Calculated properties

DFT (r2SCAN) run on HgPd2F6 (Pmn21) finished: max. atomic moment = 1.31 μB, saturation magnetisation μ_0M_s = 0.00 T, energy by which FM order is favored over the best competing order = -164 meV per magnetic atom
r²SCAN+rVV10 run on Cs2NbSeBr5 (I4mm) finished: volume = 33.7 Å³/atom
DFT (r2SCAN) run on ReMoHfScC₄ (P3m1, #156) finished: formation energy per atom = -0.49 eV atom⁻¹
r²SCANh run on lithium barium silicide Li₂BaSi (R3̄m, #166) finished: total magnetic moment per atom = 0.00 μB per atom
DFT (r2SCAN) run on EuSO₄ (P2₁/m, #11) finished: volume = 12.9 Å³/atom
derived from the RPA on formation and cohesion (on PBEsol's orbitals) run on vanadium phosphide VP₂ (C2/m, #12) finished: compound E_f per P atom (RPA) = -0.96 eV
DFT (r2SCAN) run on lithium magnesium hydride LiMg₂H₅ (Cmcm, #63) finished: density = 1.16 g/cm3, energy relative to the most stable decomposition products = 30 meV atom⁻¹, cohesive energy of the solid = 2.37 eV atom⁻¹
r²SCAN+U run on Li4Fe3O7 (C2/m) finished: max. atomic moment = 3.83 μB, saturation magnetisation μ_0M_s = 0.38 T, spin polarization ratio at the Fermi energy (absolute value) = 100 %, energy by which FM order is favored over the best competing order = -21 meV per magnetic atom
r²SCAN+U run on strontium cobalt iron oxide Sr₅Co₂Fe₂O₁₁ (Immm, #71) finished: density = 5.26 g/cm3
DFT (PBE) run on Y₂O₅Te (P1̄, #2) finished: volume = 15.0 Å³/atom
DFT (PBE) run on tantalum osmium silicide Ta₆OsSi₂ (C2/c, #15) finished: volume = 16.8 Å³/atom
r²SCAN+rVV10 run on NbIBr₃ (Cm, #8) finished: volume = 30.8 Å³/atom